First-principles data

Ba3SrLi3AgAs4 [Cm] by optB88-vdW (remark: doubtful: it includes the strain energy of another functional's geometry) -> energy relative to the composition-weighted average of Ba$_{4}$Li$_{3}$AgAs$_{4}$ and Sr$_{4}$Li$_{3}$AgAs$_{4}$ in their Imm2 forms 6.635 meV per atom